Crystal	Symmetry	System	Theory	Conduction band minimum below the vacuum level [eV]
MgPb2S2Se	P3m1	(11-20) surface, 10.1 Å film	r²SCAN	3.58
sodium bismuthide(10-11)	No. 165	thickness t = 10.3 Å	HSE12s+SOC	3.06